DFT results

- HfTiRu in Cmcm: MS0 density of states within about 0.4 eV of the Fermi level 0.943 states/eV per atom
- ReOF2 in C2/m, sheet, 2 layers: DFT (LDA) density of states within about 0.2 eV of the Fermi level 0.202 states/eV per atom
- TiMn2Ga3, (100)-oriented slab, ~8 Å thick ({110} of the parent tetragonal lattice): SOGGA (remark: doubtful) net moment 0.78 μB/atom
- RbHgBr3(001) surface in C2/m, 10.2 Å thin film: MS0 ionization energy 6.60 eV
- ordered K0.5Na0.5CaBr3 in R3: PET-OMAD-S (machine-learned potential) bulk modulus 22 GPa
- In3O4 in I41/amd, Sn substituting for In (4-fold site), 1 in 12: DFT-PBEsol density of states within about 0.4 eV of the Fermi level 0.129 states/eV per atom
- SrPd3CuB in P6/mmm, iron-on-palladium substitution (Fe_Pd), 1 out of 18: DFT (r2SCAN) density of states within about 0.4 eV of the Fermi level 0.310 states/eV per atom, spin polarisation near the Fermi level -8.23 %, net spin moment of the cell 2.09 μB, largest spin moment on one atom 2.448 μB
- ζ′-Au5Sn, platinum-on-tin substitution (Pt_Sn), 25% Pt substitution: DFT (LDA) (remark: doubtful) density of states within about 0.4 eV of the Fermi level 0.367 states/eV per atom
- CsRbMgMnF6 in Pmmm: DFT (r2SCAN) bulk modulus 74 GPa
- Mo3Ru in Pm-3n, copper-on-ruthenium substitution (Cu_Ru), 1 out of 8: DFT (r2SCAN) lattice constant a 4.949 Å, mean distance from the doped site to its 12 nearest neighbours 2.740 Å, change in volume per atom -0.515 %
- Cu4Sn3Bi in Pmm2: DFT (LDA) density of states within about 0.4 eV of the Fermi level 0.357 states/eV per atom
- SrAgTaS4 in P21/m: rev-vdW-DF2 (remark: doubtful: it includes the strain energy of another functional's geometry) energy of formation -1.17 eV/atom
- Cu3AsS4 in I-42m, platinum-on-arsenic substitution (Pt_As), 1 out of 4: DFT (r2SCAN) lattice constant a 5.270 Å, lattice constant c 10.41 Å, mean distance from the doped site to its 4 nearest neighbours 2.291 Å, change in volume per atom -0.288 %
- SrReO3 in C2/m, niobium-on-rhenium substitution (Nb_Re), 1 out of 6: DFT-PBEsol substitution energy -1.85 eV
- Fe4CoAl in P4/mmm, neutral missing iron atom (V_Fe) (14-fold site), 24-atom cell, μi = μi(pure element): DFT (r2SCAN) defect formation energy 1.16 eV
- CoNi5(11-20) surface in P-6m2, 7.3 Å thin film: DFT-PBEsol mean distance to the nearest neighbour 2.361 Å, distance between the film's outermost nuclei 5.952 Å, shortest distance between two atoms 2.337 Å
- SrAuP in Pmmm, neutral gold-on-phosphorus antisite (Au_P), 24-atom cell, μi = μi(pure element): PET-OMAD-S (machine-learned potential) defect formation energy 0.92 eV
- SrPdZnSn2 in P4/nmm: r2SCAN+D3(BJ) energy of formation -0.61 eV/atom
- GdOs2Si2 in I4/mmm, Fe substituting for Os, 1 in 10: DFT-PBEsol density of states within about 0.4 eV of the Fermi level 0.645 states/eV per atom, spin polarisation near the Fermi level -6.03 %, net spin moment of the cell 35.19 μB, largest spin moment on one atom 7.008 μB
- WSTe in Pm, 2D sheet, 1L: DFT (r2SCAN) ionization energy 5.11 eV
- Li4RuH6 in R-3c, neutral ruthenium-on-lithium antisite (Ru_Li) (8-fold site), 44-site supercell: DFT (r2SCAN) net spin moment of the cell 1 μB, largest spin moment on one atom 0.500 μB
- Mg2In9Ga in P4/mmm: DFT (LDA) (remark: doubtful: it includes the strain energy of another functional's geometry) energy of formation -0.02 eV/atom
- Rh3In4 in R-3m: HSE12s density of states within about 0.2 eV of the Fermi level 0.399 states/eV per atom
- WCr3, (110)-oriented slab, with a thickness of about 8 Å: hybrid DFT (HSE06) calculated band gap 0.00 eV
- LaCo3Rh2 in Cmmm: DFT-PBEsol lattice constant a 4.995 Å, lattice constant b 8.658 Å, lattice constant c 4.204 Å, density 9.525 g/cm³, mean distance to the nearest neighbour 2.580 Å, mean distance from Co to its 8 nearest neighbours 2.524 Å
- RuRh2NiAl4 in Amm2, neutral missing aluminum atom (V_Al) (site 1 of 2), 32-atom cell, μi = μi(pure element): MACE-MPA-0 (machine-learned potential) defect formation energy 3.05 eV
- Ga5NPAs3 in Imm2, C substituting for N, 1 in 5: BEEF-vdW (remark: doubtful: it includes the strain energy of another functional's geometry) substitution energy 1.67 eV
- Ti10CuSb5 in C2, neutral H interstitial, 32-atom cell, from the pure elements: vdW-DF-cx (remark: doubtful: it includes the strain energy of another functional's geometry) defect formation energy -0.52 eV
- Na3TaS4(100) surface in I-42m, 15.4 Å thin film: hybrid DFT (HSE06) mean distance to the nearest neighbour 2.431 Å, distance between the film's outermost nuclei 14.97 Å, shortest distance between two atoms 2.239 Å
- η2-AlCu, tin-on-copper substitution (Sn_Cu) (site 3 of 3), 1 out of 15: DFT (r2SCAN) (remark: doubtful) substitution energy 2.81 eV
- MgLa2Ni3Sb4 in P-4m2: hybrid DFT (HSE06) density of states within about 0.4 eV of the Fermi level 0.270 states/eV per atom
- CoCu3(010) surface in C2/m, 6.1 Å thin film: DFT-PBEsol density of states within about 0.2 eV of the Fermi level 0.843 states/eV per atom, spin polarisation near the Fermi level -60.20 %, largest spin moment on one atom 1.708 μB